* gaseous GaMe3(NMe3)⁺, doublet, cation of: trimethyl(trimethylamine)gallium: ωB97X-D3(BJ) ∠(C–Ga–N)_max 109 °